O16 Sn7 W1 (R3̄) by DFT-r2SCAN (remark: the magnetic order is undecided) -> magnetic moment per atom 0.1 μ_B/atom
Se1 Sn3 (Pmm2) by r²SCAN+rVV10 -> magnetic moment per atom 0.0 μ_B/atom
Ge3 O2 Sr7 (Cmmm) by DFT-r2SCAN -> magnetic moment per atom 0.0 μ_B/atom
La6Ir3Ag (P21/m) by r²SCAN+rVV10 -> magnetic moment per atom 0.0 μ_B/atom
AgCuS (Pnma) by DFT-r2SCAN -> magnetic moment per atom 0.0 μ_B/atom
Ba2 Bi1 Dy1 O6 (Fm3̄m) by DFT-r2SCAN (remark: 4f moments left out) -> magnetic moment per atom 0.0 μ_B/atom
CuMg2AlSe4 (I-42m) by DFT-HSE06 -> magnetic moment per atom 0.0 μ_B/atom
AcSnO (P4/nmm) by DFT-r2SCAN -> magnetic moment per atom 0.0 μ_B/atom
As2 Ca1 O6 (P3̄1m) by DFT-HSE06 -> magnetic moment per atom 0.0 μ_B/atom
K1 Mo3 Te3 (P6₃/m) by DFT-r2SCAN -> magnetic moment per atom 0.0 μ_B/atom
CuTaO3 (C2/m) by r²SCAN+U -> magnetic moment per atom 0.0 μ_B/atom
Ba1 S2 Sn1 (P2₁/c) by r²SCAN+rVV10 -> magnetic moment per atom 0.0 μ_B/atom